r²SCAN+U gives MgMn(HF2)2F2 (P21/c) a compression modulus of 17 GPa.
r²SCANh gives LiNaS (P4/nmm) an E_form of -1.4 eV/atom.